r2SCAN predicts that hexagonal Ti2ZnN in P63/mmc (under uniaxial strain of +2.4% in the [1-100] direction, other dimensions fixed) has an average nearest-neighbor distance of 2.260 Å, a minimum first-shell distance around N of 2.071 Å and a distance from N to its farthest first-shell neighbor of 2.097 Å.
r2SCAN predicts that orthorhombic La4Se3O4 in Amm2 (biaxially strained by -2.4% in the (010) plane, cell otherwise fixed) has an average nearest-neighbor distance of 2.445 Å, a minimum first-shell distance around O of 2.346 Å and a distance from O to its farthest first-shell neighbor of 2.426 Å.
r2SCAN predicts that cubic ZnCuSi in F-43m (lattice fixed to that of AuCuSi) has an average nearest-neighbor distance of 2.487 Å and an avg. NN distance at the Zn site (4 neighbors) of 2.487 Å.
r2SCAN predicts that InGeSb in P63mc (on the lattice of InSnSb) has an average nearest-neighbor distance of 2.955 Å and an avg. NN distance at the Ge site (6 neighbors) of 3.014 Å.
r2SCAN predicts that AgCuCdSnSeS3 in P1 (+3% biaxial strain in the (010) plane, other dimensions held) has an average nearest-neighbor distance of 2.453 Å, a minimum first-shell distance around Sn of 2.476 Å and a distance from Sn to its farthest first-shell neighbor of 2.584 Å.
r2SCAN predicts that rhombohedral InAlO3 in R3m (under uniaxial strain of +1.5% in the [11-20] direction, other dimensions fixed) has an average nearest-neighbor distance of 1.941 Å, a minimum first-shell distance around In of 2.166 Å and a distance from In to its farthest first-shell neighbor of 2.200 Å.
PBEsol gives KAlTe2 in C2 (on the lattice of KAlSe2) an average nearest-neighbor distance of 2.721 Å and an avg. NN distance at the Te site (2 neighbors) of 2.568 Å.
PBEsol predicts that rhombohedral PbRhCl6 in R-3m has an average nearest-neighbor distance of 2.372 Å and a length of lattice vector c of 6.904 Å.
r2SCAN gives orthorhombic ordered Zr0.5Ti0.5NbN2 in Pmmm (lattice fixed to that of ZrTiV2N4) an average nearest-neighbor distance of 2.109 Å and an avg. NN distance at the Nb site (6 neighbors) of 2.143 Å.
HSE06 predicts that monoclinic Ba2Sn3O8 in C2/m (biaxially strained by +1.5% in the (001) plane, cell otherwise fixed) has an average nearest-neighbor distance of 2.146 Å, a minimum first-shell distance around Sn of 2.050 Å and a distance from Sn to its farthest first-shell neighbor of 2.221 Å.
r2SCAN gives orthorhombic BeTa in Cmcm (lattice fixed to that of BeZr) an average nearest-neighbor distance of 2.508 Å and an avg. NN distance at the Ta site (13 neighbors) of 2.963 Å.
r2SCAN predicts that hexagonal HfNi6Al in P-6m2 (lattice fixed to that of HfNi6Sn) has an average nearest-neighbor distance of 2.540 Å and an avg. NN distance at the Al site (12 neighbors) of 2.616 Å.
r2SCAN gives Mn6N in P-31m (+1.6% biaxial strain in the (0001) plane, other dimensions held) an average nearest-neighbor distance of 1.870 Å, a minimum first-shell distance around N of 1.870 Å and a distance from N to its farthest first-shell neighbor of 1.870 Å.
r2SCAN gives rhombohedral La2NCl in R-3m (lattice fixed to that of La2CCl) an average nearest-neighbor distance of 2.759 Å and an avg. NN distance at the N site (6 neighbors) of 2.607 Å.
r2SCAN predicts that orthorhombic V3Nb3Pt2 in Pmm2 (lattice fixed to that of Ta3Nb3Pt2) has an average nearest-neighbor distance of 2.646 Å and an avg. NN distance at the V site (14 neighbors) of 2.999 Å.
r²SCAN+rVV10 predicts that orthorhombic CdSnS2 in Amm2 (lattice fixed to that of PbSnS2) has an average nearest-neighbor distance of 2.572 Å and an avg. NN distance at the Cd site (5 neighbors) of 2.838 Å.